First-principles data

- P substituting for Si at the (113) twin boundary in C54 TiSi2, most stable site, one solute atom per 0.72 nm², with a the shortest axis and c the longest: DFT-r2SCAN closest P-Ti separation at the solute atom 2.42 Å, closest P-Si separation at the solute atom 2.43 Å, net Bader charge of the P solute -1.48 e, volume of the Voronoi polyhedron around the P solute 13.4 Å^3